Computed values

Q: What does DFT-r2SCAN give for ZrTiO4 [P2/c]?
A: The weighted surface energy γ̄ (Wulff shape) is 1.05 J/m^2, the percentage of total facet area from the dominant form in the equilibrium morphology is 38 %, the flatness of the Wulff polyhedron is 1.48, the elongation of the equilibrium crystal habit is 1.34, the Wulff crystal sphericity is 0.86 and the formation energy ΔEf for a 5 nm crystallite is -3.433 eV/atom.

Q: What does DFT-r2SCAN give for SrCaY2Co2Ru2Si4 [P2221]?
A: The weighted surface energy γ̄ (Wulff shape) is 0.73 J/m^2, the percentage of total facet area from the dominant form in the equilibrium morphology is 64 %, the flatness of the Wulff polyhedron is 3.86, the elongation of the equilibrium crystal habit is 1.01 and the formation energy ΔEf for a 5 nm crystallite is -0.495 eV/atom.